Calculated properties

r²SCAN run on Sr2Pt [Fm-3m, #225] finished: energy above competing phases = -2 meV/atom, states at Fermi level = 0.10 per eV per atom
r²SCAN run on Ti2W3Ni [P4/mmm, #123] finished: energy above competing phases = 44 meV/atom, states at Fermi level = 0.62 per eV per atom
r²SCAN run on Sr2PdC3 [P3m1, #156] finished: energy above competing phases = 34 meV/atom, states at Fermi level = 0.28 per eV per atom
r²SCAN run on Th2RuZn [Amm2, #38] finished: energy above competing phases = 52 meV/atom, states at Fermi level = 0.74 per eV per atom
r²SCAN run on SrPtC3 [P6/mmm, #191] finished: energy above competing phases = -20 meV/atom, states at Fermi level = 0.30 per eV per atom
r²SCAN run on Zr2SiAs3 [P-4m2] finished: energy above competing phases = 33 meV/atom, states at Fermi level = 0.26 per eV per atom
r²SCAN run on LiMgF3 [Pna2_1, #33] finished: energy above competing phases = 36 meV/atom
r²SCAN run on Ge3(BO3)N3 [P6_3/m, #176] finished: energy above competing phases = 39 meV/atom
r²SCAN run on Rb2TaNbO6 [Ima2, #46] finished: energy above competing phases = 24 meV/atom
r²SCAN+rVV10 run on LiAlCl4 [Pc] finished: energy above competing phases = -6 meV/atom
r²SCAN run on LiBaSrAu [Pmmn, #59] finished: energy above competing phases = 19 meV/atom, states at Fermi level = 0.62 per eV per atom
r²SCAN run on NaCuH3 [I4/mmm, #139] finished: energy above competing phases = 53 meV/atom, states at Fermi level = 0.11 per eV per atom
r²SCAN run on YAlC [Cmcm, #63] finished: energy above competing phases = 5 meV/atom, states at Fermi level = 0.12 per eV per atom
r²SCAN run on LiZnNb3O9 [P3c1, #158] finished: energy above competing phases = 44 meV/atom
r²SCAN run on CsNa2 [Imma, #74] finished: energy above competing phases = 21 meV/atom, states at Fermi level = 0.55 per eV per atom
r²SCAN run on Na2Ca(CO3)2 [P1, #1] finished: energy above competing phases = 25 meV/atom